Computed values

Formula  Space group  System  Method  Remark  Result
mercury cadmium selenide (HgCd2Se3)  Cc  Se antisite on the Cd site  the study of a defect in DD-RSH-CAM (with r2SCAN+rVV10's lattice and size correction)  -  defect's donor level by DD-RSH-CAM, below the conduction-band bottom 0.69 eV; defect's deepest level by DD-RSH-CAM, from the nearer band edge 0.58 eV
β-Al2Te3  -  Se incorporated on the Al sublattice  the study of a defect in DD-RSH-CAM (with r2SCAN+rVV10's lattice and size correction)  -  defect's donor level by DD-RSH-CAM, below the conduction-band bottom 2.05 eV; defect's acceptor level by DD-RSH-CAM, above the valence-band top 0.94 eV; defect's deepest level by DD-RSH-CAM, from the nearer band edge 1.04 eV
potassium tin phosphide (K2SnP2)  Ibam  Br interstitial defect  the study of a defect in DD-RSH-CAM (with r2SCAN+rVV10's lattice and size correction)  -  defect's donor level by DD-RSH-CAM, below the conduction-band bottom 1.30 eV; defect's acceptor level by DD-RSH-CAM, above the valence-band top 1.65 eV; defect's deepest level by DD-RSH-CAM, from the nearer band edge 1.30 eV
Cd2Zn2Te3Se  C2  interstitial Se  the study of a defect in DD-RSH-CAM (with r2SCAN+rVV10's lattice and size correction)  -  defect's donor level by DD-RSH-CAM, below the conduction-band bottom 1.86 eV; defect's deepest level by DD-RSH-CAM, from the nearer band edge 0.34 eV
magnesium aluminum selenide (MgAl2Se4)  R-3m  Ca interstitial defect  the study of a defect in DD-RSH-CAM (with r2SCAN+rVV10's lattice and size correction)  -  defect's donor level by DD-RSH-CAM, below the conduction-band bottom 1.08 eV; defect's deepest level by DD-RSH-CAM, from the nearer band edge 1.20 eV
Mg3ZnO4  Cm  Co on Zn's site  the study of a defect in DD-RSH-CAM (in r2SCAN's lattice)  -  defect's donor level by DD-RSH-CAM, below the conduction-band bottom 3.67 eV; defect's deepest level by DD-RSH-CAM, from the nearer band edge 2.75 eV
monoclinic HfO2  P21/c  Ti on Hf's site  the study of a defect in DD-RSH-CAM (with r2SCAN's lattice and size correction)  -  defect's donor level by DD-RSH-CAM, below the conduction-band bottom 5.49 eV; defect's acceptor level by DD-RSH-CAM, above the valence-band top 3.71 eV; defect's deepest level by DD-RSH-CAM, from the nearer band edge 3.15 eV
indium sulfide (InS)  I4/mmm  Ga interstitial defect  a hydrogen-like model (on r2SCAN's band mass)  a hydrogen-like estimate  defect's donor level by DD-RSH-CAM, below the conduction-band bottom 0.00 eV; defect's deepest level by DD-RSH-CAM, from the nearer band edge 0.01 eV
GaAl7O12  R-3  Mg on Ga's site  the study of a defect in DD-RSH-CAM (with r2SCAN's lattice and size correction)  -  defect's donor level by DD-RSH-CAM, below the conduction-band bottom 7.82 eV; defect's acceptor level by DD-RSH-CAM, above the valence-band top 2.13 eV; defect's deepest level by DD-RSH-CAM, from the nearer band edge 2.13 eV
strontium bismuth nitride (Sr5Bi3N)  I4/mcm  Ca interstitial defect  the study of a defect in DD-RSH-CAM (in r2SCAN+rVV10's lattice)  -  defect's donor level by DD-RSH-CAM, below the conduction-band bottom 0.07 eV; defect's deepest level by DD-RSH-CAM, from the nearer band edge 0.32 eV
magnesium zinc oxide (Mg5ZnO6)  C2/m  Mg antisite on the Zn site  the study of a defect in DD-RSH-CAM (on r2SCAN's structures)  -  defect's donor level by DD-RSH-CAM, below the conduction-band bottom 6.83 eV; defect's deepest level by DD-RSH-CAM, from the nearer band edge 0.61 eV
Ge3Si  P-4m2  Zn interstitial defect  the study of a defect in DD-RSH-CAM (with r2SCAN's lattice and size correction)  -  defect's donor level by DD-RSH-CAM, below the conduction-band bottom 0.41 eV; defect's deepest level by DD-RSH-CAM, from the nearer band edge 0.41 eV
Zn4Te3Se  P-43m  Al interstitial defect  a hydrogen-like model (on r2SCAN+rVV10's band mass)  a hydrogen-like estimate  defect's donor level by DD-RSH-CAM, below the conduction-band bottom 0.02 eV
α-P4S5  -  F interstitial defect  the study of a defect in DD-RSH-CAM (with r2SCAN+rVV10's lattice and size correction)  -  defect's donor level by DD-RSH-CAM, below the conduction-band bottom 1.99 eV; defect's acceptor level by DD-RSH-CAM, above the valence-band top 1.98 eV; defect's deepest level by DD-RSH-CAM, from the nearer band edge 1.98 eV
bismuth zinc oxide (Bi2ZnO5)  Pbca  interstitial Zn  the study of a defect in DD-RSH-CAM (with r2SCAN's lattice and size correction)  -  defect's donor level by DD-RSH-CAM, below the conduction-band bottom 0.29 eV; defect's deepest level by DD-RSH-CAM, from the nearer band edge 0.29 eV
ZnGa2SiAs4  I-42m  F interstitial defect  the study of a defect in DD-RSH-CAM (with r2SCAN's lattice and size correction)  -  defect's donor level by DD-RSH-CAM, below the conduction-band bottom 1.37 eV; defect's acceptor level by DD-RSH-CAM, above the valence-band top 0.45 eV; defect's deepest level by DD-RSH-CAM, from the nearer band edge 0.45 eV